DFT results

Formula & Symmetry & Case & Method & Ionization potential [eV] \\
\hline
AgKO & I4/mmm, tetragonal & (110) face & r2SCAN & 3.51 \\
TlGaTe$_2$ (thallium gallium ditelluride) & I4/mcm, tetragonal & (110) face & r2SCAN & 4.60 \\
brannerite-type zinc metavanadate & - & (201) face & r2SCAN & 8.51 \\
NaNbO$_3$ (sodium metaniobate) & R$\bar{3}$c, rhombohedral & (01$\bar{1}$5) face & r2SCAN & 6.77 \\
Ga$_4$SrSe$_7$ & Pc, monoclinic & (010) face & r²SCAN+rVV10 & 6.01 \\
defect chalcopyrite HgGa2S4 & I-4 & (100) surface & r2SCAN & 6.59 \\
Mg$_6$Se$_5$S & C2/m, monoclinic & (131) face & r2SCAN & 5.60 \\
CaSeO4 & I41/a & (001) surface & r²SCAN+rVV10 & 7.93 \\
H-LaBO3 & P21/m & (11-1) surface & r2SCAN & 6.07 \\
CdAg$_2$SiS$_4$ & I$\bar{4}$2m, tetragonal & (001) face & r2SCAN & 5.24 \\
ZnCo2O4 & Fd-3m & (100) surface, no spin & r2SCAN & 4.62 \\
zinc-blende magnesium telluride & - & (110) face & r2SCAN & 6.11 \\
BaSiP$_2$ & I$\bar{4}$2d, tetragonal & (110) face & r2SCAN & 4.17 \\
BeCdSe$_2$ & Pna2$_1$, orthorhombic & (010) face & r2SCAN & 6.13 \\
Au2S3 & Fdd2 & (010) surface & r²SCAN+rVV10 & 5.29 \\
wurtz-kesterite CZSiS & - & (010) face & r²SCAN+rVV10 & 5.27 \\